Calculated properties

Q: What does GGA-PBEsol give for SnPb₄S₅ [C2/m]?
A: The average volume per atom is 25 A^3/atom.